| Crystal | System | Method | Remark | Result |
|---|---|---|---|---|
| a-SiO$_2$ with F coverage of 4.1 nm⁻² | surface Si atom (bonded to 3 O, and to O of the adsorbate; 3.4 Å below the adsorbate-free surface's top heavy atom) beside reacted MeCHO (inserted into a surface Si-O bond), θ = 0.69 nm⁻² | PBEsol ΔSCF on r2SCAN+rVV10 geometries | its lab check passed, but had no case like this; one small patch, and a learned potential made the glass; the surface is metastable, as it has a lower form; other products may be lower | Si 2p3/2 core ionization energy (relative to the vacuum level of the surface with no adsorbate, calibrated using one experimental peak) 108.92 eV; ΔE$_B$(Si 2p3/2) relative to the substrate line -0.33 eV |
| adsorbate-free Si(100) with buckled Si-Si dimers in a p(2×2) arrangement | surface Si atom (bonded to 3 Si, and to Si of the adsorbate; 0.4 Å below the adsorbate-free surface's top heavy atom; one of 2 alike) beside intact adsorbed SiH2, θ = 0.85 nm⁻² | r2SCAN ΔSCF on r2SCAN+rVV10 geometries | its lab check passed, but had no case like this | Si 2p3/2 core ionization energy (relative to the vacuum level of the surface with no adsorbate, calibrated using one experimental peak) 103.96 eV; ΔE$_B$(Si 2p3/2) relative to the substrate line -0.28 eV; Si 2p3/2 XPS shift due to initial-state effects, measured from the substrate's own peak -0.28 eV; relaxation contribution to the Si 2p3/2 chemical shift with respect to the substrate peak 0.00 eV |